First-principles data

We ran r²SCAN ΔSCF on r²SCAN+rVV10 geometries on a C atom (in C4H8O; bonded to H, O and C, and to O of the surface) of reacted butanal (inserted into a surface Si-O bond) on amorphous SiO2 with 4.1 F per nm² (coverage 0.69 per nm²) (remark: its lab check passed, but had no case like this; one small patch, and a learned potential made the glass; the surface is metastable, as it has a lower form; other products may be lower) and found that its C 1s XPS peak position on a binding-energy scale zeroed at the adsorbate-free surface's vacuum level and calibrated with one measured line is 294.21 eV.